{"compound": "bare monoclinic HfO2(001)", "system": "surface Hf atom (bonded to 6 O, and to Cl of the adsorbate; 1.0 Å below the adsorbate-free surface's top heavy atom) beside reacted MoO2Cl2 (split into ClMoO2 (on Hf and O) and Cl (on Hf)), coverage 0.95 per nm²", "method": "r2SCAN on r2SCAN+rVV10 geometries", "remark": "the surface is metastable, as it has a lower form; other products may be lower", "atoms-in-molecules (AIM) charge on Hf in the ground state [e]": 2.61, "Bader charge on core-ionised Hf, counting the hole's positive charge [e]": 2.74}